{"formula": "Rb2TeS4", "sg": "C2/m", "xc": "AFQMC on cohesion (against r2SCAN+rVV10)", "AFQMC correction to the cohesive energy [eV/atom]": -0.10}